CH₃OH* → CH₃* + OH* on Ru(101̄5) precovered with 8.9 O atoms/nm², periodic surface cell of 1.35 square nanometres / rev-vdW-DF2 (remark: the search may have missed a lower arrangement of the layer) / stretched C-O bond length in the TS geometry (bond breaking) 2.04 Å / magnitude of the imaginary vibrational wavenumber at the saddle point, slab kept rigid 502 cm^-1 / net Bader charge on the adsorbate in the activated complex -0.06 e / zero-point energy correction to the forward activation energy -0.14 eV
m-zirconium dioxide, nitrogen–gallium complex (NO–GaZr), charge +3, spin 1/2, on the O site with 3 Zr at a mean 2.09 Å, about C1 symmetry, nucleus: Zr with 7 O at 2.03 to 2.43 Å, 3.44 Å from the atom with the most spin / DFT-HSE06 (remark: the isotropic part lacks core polarization) / Zr-91 spin-dipolar hyperfine constant A_dip (A∥ = A_iso + 2A_dip) -1.12 MHz
gaseous AsHBr2, name: dibromoarsine / binary-encounter-Bethe (BEB) theory on G0W0 levels//ωB97X-D3(BJ) (remark: not checked against measurements) / Maxwellian EII rate coefficient at kT_e = 2 eV 4.6e-16 m³/s / Maxwellian EII rate coefficient at kT_e = 3 eV 3.7e-15 m³/s / Maxwellian EII rate coefficient at kT_e = 5 eV 2.3e-14 m³/s / Maxwellian EII rate coefficient at kT_e = 10 eV 1.1e-13 m³/s
amorphous InGaZnO₄ with an amorphous SiO₂ overlayer (model #2), O atom (bonded to 1 N at 1.50 Å and 2 Si at 1.71 to 1.77 Å; bonded to the added N; 1.4 Å into the amorphous SiO2 from the interface) at an O vacancy with added N (charge +1; 1.6 Å into the amorphous SiO2 from the interface) in a stack / HSE06 ΔSCF (remark: atoms' shifts narrowly missed their lab check; one small model of the interface) / ΔBE (O 1s, same atom, with defect minus without) 2.81 eV
amorphous indium zinc oxide with an atomic In:Zn ratio of 1:1, Zn atom (bonded to 4 O; 3.84 Å from the defect) at interstitial H (charge +1; as a hydroxyl; nearest metals In at 2.6 Å, In at 2.7 Å, In at 2.7 Å, In at 2.8 Å and In at 2.9 Å) / DFT-r2SCAN (remark: not checked against measurements; a learned potential made the glass; without the cell's charged background, about 0.2 eV higher per unit of positive charge; with the core hole its sign may differ) / initial-state Zn 1s binding energy relative to the average for zinc in the defect-free film -0.23 eV / initial-state ΔBE(Zn 1s) vs. the same atom without the defect 0.00 eV
dangling bond on a Si atom bonded to three N, with S added, near the interface of SiO₂ on Si₃N₄, d_int = 6.8 Å (in a-Si₃N₄, from interface #1) / HISS (remark: one site in one model; the site was built around H, so may be tight; a lower structure may be missing; the passivant also bonds to other atoms; not checked against measurements) / binding energy of S relative to a free S atom (positive if bound), charge state +1 before and after binding 2.07 eV / binding energy of S relative to a free S atom (positive if bound), charge state -1 before and after binding 4.50 eV / energy required to remove the S atom to a free atom, with the Fermi level at midgap of amorphous Si₃N₄ 2.07 eV / energy released on binding a free S atom, with the Fermi level at the conduction-band minimum of amorphous Si₃N₄ 7.76 eV
cubic indium(III) oxide, magnesium replacing indium (MgIn), 6-fold O-coordinated In site, mean distance 2.19 Å, total magnetic moment 2 μB for q = +1 and 1 μB for q = 0 / DD-r2SCAN + one-dimensional multiphonon theory with HSE06 coupling (remark: the same atoms are lower as another defect; the host also self-traps holes; from an extrapolated curve; near or past the s-wave limit, so it only shows fast capture; such values missed their lab check badly, and real capture can be far faster) / hole-capture cross section of the 0 charge state at 300 K, direct multiphonon process 3.7e-14 cm²
gallium nitride (GaN), vacancy–magnesium complex (VGa–MgGa), overall spin moment 2 μB when the defect charge is 0, 3 μB when it is -1, metastable arrangement when it is 0 / DFT-r2SCAN (remark: may be a broken-symmetry spin state; the spin is unsure; such values missed their lab check) / free-to-bound emission linewidth at 0 K (electron capture in charge state 0) 0.32 eV